Q: What does PBEsol + a Boltzmann size-effect model give for hexagonal close-packed rhenium ((10-10)-oriented single crystal, current in the (10-10) plane at 90° to [-12-10], completely diffuse boundary scattering at the surfaces) (remark: not checked against measurements; the lattice has imaginary phonons at 295 K in one or more functionals)?
A: The 295 K resistivity of a square nanowire, 5 nm × 5 nm cross-section is 18.0 μΩ cm, the 295 K resistivity of a square nanowire, 10 nm × 10 nm cross-section is 13.8 μΩ cm and the 295 K resistivity of a square nanowire, 20 nm × 20 nm cross-section is 11.7 μΩ cm.

Q: What does ωB97M-V//ωB97X-D3(BJ) give for the gas-phase dissociation WO(OMe)2⁺ → W(OMe)2⁺ + O (remark: not checked against measurements)?
A: The ΔE_diss(0 K) is 6.65 eV.

Q: What does HSE give for the (C_i + Sb_Si) complex in c-elemental silicon (charge 0, spin 1/2, about Cs symmetry, nucleus: Si with 4 Si at 2.34 to 2.36 Å, 5.69 Å from the atom with the most spin, mean of 2 alike) (remark: the isotropic part lacks core polarization)?
A: The ²⁹Si A-tensor principal component of least magnitude is -12.3 MHz, the ²⁹Si principal hyperfine coupling constant (intermediate in magnitude) is -12.7 MHz and the ²⁹Si A-tensor eigenvalue of greatest magnitude is -15.5 MHz.

Q: What does transition-state theory on optB88-vdW//r2SCAN+rVV10 give for the reaction [C4H12NSi]* + Ru(dmbd)(CO)3 → [C4H12NSi]Ru(dmbd)(CO)2* + CO (Ru(dmbd)(CO)3 = tricarbonyl(2,3-dimethylbutadiene)ruthenium) at a full inhibitor layer of bis(dimethylamino)dimethylsilane (bound by SiMe2(NMe2)2 + H* → SiC4H12N* + C2H7N; 0.7 per nm²) on SiOCH, modeled as methylated amorphous SiO2 with 2.8 Si-CH3 and 1.4 OH per nm² (cell footprint 1.45 nm², gas pressure set to 10 Pa) (remark: not checked against measurements; an unconfirmed saddle; one patch of a glass that a learned potential made; the slab may have a lower form; with estimated vibrations)?
A: The Arrhenius activation energy for reaction from the adsorbed state (250 °C) is 1.74 eV, the common logarithm of the forward reaction rate coefficient (per second, from the adsorbed state) at 250 °C is -4.8, the base-10 logarithm of the reverse rate coefficient in s⁻¹ at 250 °C is 7.8 and the decadic logarithm of the reaction probability per incident molecule at 250 °C is -16.4.

Q: What does HSE06 on r2SCAN geometries give for an In atom (neighbours O at 2.09, 2.09, 2.13, 2.13 and 2.38 Å; nearest metal Ga at 3.03 Å; 2.26 Å from the defect) at an O vacancy (charge +1; the missing O was bonded to 3 In and 1 Ga; nearest metals In at 1.9 Å, In at 2.3 Å, In at 2.5 Å, Ga at 2.8 Å and In at 3.8 Å) in amorphous mixed oxide of indium, gallium and zinc in the atomic proportions 3:2:1 (remark: a learned potential made the glass; it may ionize in a larger cell; this form is never the stable one in HSE06)?
A: The Ns↑ − Ns↓ in the atom's PAW sphere is 0.022 electrons, the p-projected spin density integrated over the atomic PAW sphere is 0.011 electrons and the local d spin magnetization in the PAW sphere is 0.006 electrons.

Task: estimate the one-shot HSE06 on r2SCAN+rVV10 orbitals and geometries result for an unsupported (001) nanosheet comprising 4 cationic layers of orthorhombic Pca21-Hf0.5Zr0.5O2 (polar along c, Hf and Zr ordered in alternate layers, positive face carrying 1 extra OH⁻ and negative face 1 extra H⁺ per 26 Å²) (remark: this method missed its lab check; sensitive to the arrangement of H; the k-mesh can miss a band edge).
Answer: bulk-based ionization potential (IP) of the positive polar face 7.71 eV and IE from the bulk valence band edge (P⁻ face) 7.65 eV

Q: What does harmonic transition-state theory on RPBE//rev-vdW-DF2 give for the elementary step CH2NH* + * → CH2N* + H* on Al3Ta(110) with Al termination?
A: The log10 of the forward rate constant in s⁻¹ at 200 °C is 0.8, the log10 of the forward rate constant in s⁻¹ at 300 °C is 3.0, the log10 of the forward rate constant in s⁻¹ at 400 °C is 4.6, the log10 of the backward rate constant in site⁻¹ s⁻¹ at 300 °C and unit coverages is 4.0 and the base-10 logarithm of the reactive sticking coefficient at 300 °C is -8.3.

Q: What does r2SCAN+rVV10 give for gallium-doped tetragonal ZrO2 (space group P42/nmc) with Ga on 6.25% of its cation sites and compensating vacancies on 1.56% of its O sites (in-plane lattice fixed to the polar phase's (001) plane at -3% biaxial strain, most stable orientation of this phase, one Zr30Ga2O63 special quasirandom structure)?
A: The cell volume divided by the number of cation sites is 32.76 Å3 and the σin-plane, mean (+ tensile, − compressive) is -7.7 GPa.

Q: What does r2SCAN-D4//ωB97X-D3(BJ) give for the gas-phase ion-pair formation e⁻ + ZrCp(OH) → ZrCp⁺ + OH⁻ + e⁻ (remark: not checked against measurements)?
A: The 0 K thermochemical limit for the reaction is 9.40 eV.

Q: What does r²SCAN give for an In atom (with a share of the trapped electrons; neighbours O at 2.15, 2.19 and 2.26 Å; nearest metal In at 2.97 Å; 1.96 Å from the defect) at an O vacancy (charge 0; the missing O was bonded to 3 In and 1 Zn; nearest metals In at 2.0 Å, In at 2.4 Å, Zn at 2.6 Å, In at 2.8 Å and Zn at 3.4 Å) in amorphous In-Zn oxide (In:Zn = 1:1) (remark: not checked against measurements; a learned potential made the glass; with the core hole its sign may differ)?
A: The initial-state In 1s core-level shift (CLS) from the mean In binding energy in the defect-free film is 0.54 eV and the initial-state ΔBE(In 1s) vs. the same atom without the defect is 0.02 eV.

Task: estimate the HSE06 on r2SCAN geometries result for a Zn atom (bonded to 4 O; to 5 O without the defect; 2.43 Å from the defect) at an O vacancy (charge 0; the missing O was bonded to 1 In, 1 Ga and 2 Zn; nearest metals Ga at 1.5 Å, In at 1.9 Å, Zn at 2.4 Å, Zn at 2.5 Å and Zn at 3.6 Å) in a-InGaZnO4 (low density, 5.24 g/cc) (remark: such values missed their lab check; a learned potential made the glass).
Answer: ⁶⁷Zn quadrupolar coupling constant C_Q -21.2 MHz

Task: estimate the r2SCAN with HSE06 band edges result for a Ge_La center in cubic lanthanum sesquioxide [Ia-3, cubic] (at the 8a site, 6-fold coordinated by oxygen (mean distance 2.45 Å), germanium and lanthanum chemical potentials of 0 and 0 eV with respect to their elemental values) (remark: not checked against measurements).
Answer: ΔEf(q = +1) with the Fermi energy at the VBM 3.62 eV, ΔEf(q = 0) with the Fermi energy at the VBM 7.02 eV, ΔEf(q = -1) with the Fermi energy at the VBM 9.46 eV and midgap formation energy 6.08 eV

Task: estimate the PBEsol on HSE06 geometries result for a Si vacancy (charge -2; 0.6 Å into the Si from the interface; nearest its centre are Si at 0.7 Å, O at 1.0 Å and O at 1.9 Å) in a stack of Si4O5N2 on Si(001) (remark: atoms' shifts narrowly missed their lab check; one small model of the interface; atoms move off their sites).
Answer: defect-induced Si 2p core-level binding energy shift (initial-state approximation, single atom at 3.8 Å from the defect centre, lower-valued of 2 groups there) -0.72 eV, initial-state Si 2p core-level shift (CLS) in binding energy due to the defect for a single atom at 3.8 Å from its centre (higher in value of 2 inequivalent sites there) -0.58 eV, initial-state O 1s XPS shift produced by the defect at a single atomic site 3.8 Å from its center -0.56 eV, initial-state Si 2p XPS shift produced by the defect at a single atomic site 4.0 Å from its center -0.61 eV and initial-state O 1s XPS shift produced by the defect at a single atomic site 4.0 Å from its center -0.56 eV

Task: estimate the r²SCAN result for hexagonal tantalum digermanide (TaGe2) [P6222, hexagonal] (r2SCAN-relaxed structure).
Answer: G/A (ballistic) across (0001) 0.389 ×10¹⁵ S/m², G/A (ballistic) across (10-10) 0.432 ×10¹⁵ S/m², G/A (ballistic) across (11-20) 0.448 ×10¹⁵ S/m² and G/A (ballistic) across (10-11) 0.441 ×10¹⁵ S/m²

Q: What does ωB97M(2)//PBE0-D3(BJ) give for the gas-phase reaction Se(OEt)2 → Se(OH)(OEt) + C2H4 (remark: not checked against measurements)?
A: The reaction enthalpy ΔHr at T = 298 K is 70.3 kJ mol⁻¹.

Task: estimate the r2SCAN+rVV10 on rev-vdW-DF2 geometries result for an ordered monolayer of the sulfonic acid C12H26O3S (R-SO3H → RSO3* + H*, R = dodecyl, H* on a surface anion) on adsorbate-free anatase TiO2(101) (surface density 3.45 molecules per nm², 2 in each cell) (remark: this kind of calculation missed its lab check; such changes were mostly too negative).
Answer: work function change upon coating (vacuum level shift, no band bending) -0.49 eV

Task: estimate the PBE0-D3(BJ) on r2SCAN+rVV10 geometries result for the reaction Si-N + H2S → Si-SH + H-N of one molecule with one Si-N bond in hydrogenated amorphous silicon carbonitride (SiCN:H) with 39% H (modelled as Si36N22C28H54) (at one 1.77 Å bond picked for a low transition state, with the attacked Si bonded to 2 N and 2 C, and the leaving N to 1 H and 2 Si at angles of 116° and 118° to the bond) (remark: barely checked against measurements; the glass is a bond-switching model; probably about 0.2 eV too low, to judge by coupled cluster on molecules; the highest of 2 saddles; the attacked bond doesn't fully break; a higher saddle may lie on the way).
Answer: transition state energy ETS (referenced to the free gas and pristine glass) 0.06 eV and ΔE‡ relative to the molecule's lowest minimum beside the bond 0.54 eV

Task: estimate the RPBE-D3//r2SCAN+rVV10 result for AsH3 adsorbed on amorphous HfO2 with 6.7 OH per nm² (coverage 0.84 per nm², intact) (remark: not checked against measurements; one small patch, and a learned potential made the glass).
Answer: ΔE_ads (negative means binding) -0.52 eV

Task: estimate the r2SCAN+rVV10 result for atomic Cl adsorbed on W(110), with half a layer of O in threefold hollows (2×1) (0.88/nm² coverage) (remark: not checked against measurements).
Answer: ΔE_ads (negative means binding) -3.96 eV and energy of adsorption from half an isolated Cl2 molecule -2.65 eV

Task: estimate the rev-vdW-DF2 result for an ordered monolayer of the amine C12H27N (R-NH2 → RNH2*, R = dodecyl) on clean Ru(0001) single-crystal surface (surface density 4.54 molecules per nm², 2 in each cell) (remark: this kind of calculation missed its lab check; such changes were mostly too negative).
Answer: work function shift relative to the uncoated surface -2.85 eV

Task: estimate the RPBE//rev-vdW-DF2 result for the reaction H2* → 2 H* on Al/Sc-terminated Al3Sc(111) precovered with 13.8 Al per nm² (1.16 nm² surface supercell) (remark: not checked against measurements).
Answer: reaction energy with each species adsorbed separately 0.35 eV

Q: What does rev-vdW-DF2 give for the CH(O)CHCHCHCH ring adsorbed on Mo(321) (remark: this method missed its lab check)?
A: The formation energy relative to H2O(g), CH4(g) and H2(g) is 3.15 eV.

Q: What does RPBE//rev-vdW-DF2 give for *Ti(NH)F4 → *Ti(NH)F3 + *F on the N/Ti-terminated TiN(100) facet?
A: The activation barrier relative to the adsorbed reactant is 1.14 eV.

Q: What does ωB97M-V/SMD//B3LYP-D4 give for SiO2 etching by aqueous HF2⁻ plus NH4⁺ (cluster Si(OSiH3)2(OH)-OSiH3, Si-O bond broken) (associative mechanism, 3 additional explicit waters, preformed etchant complex at 1 mol/L) (remark: this method missed its lab check)?
A: The electronic energy of the reactant complex relative to the isolated reactants is -42.9 kJ mol⁻¹, the electronic energy of the first transition state (Si-F bond formation) relative to the separated reactants is -21.4 kJ mol⁻¹, the electronic energy of the first intermediate (adduct) relative to the separated reactants is -41.9 kJ mol⁻¹, the electronic energy change from the isolated reactants to transition state 2 (hydrogen transfer) is -25.5 kJ mol⁻¹, the electronic energy of the adduct intermediate IM2 with respect to the separated reactants is -35.2 kJ mol⁻¹ and the electronic energy change from the separated reactants to transition state 3 (Si-O bond dissociation) is -28.9 kJ mol⁻¹.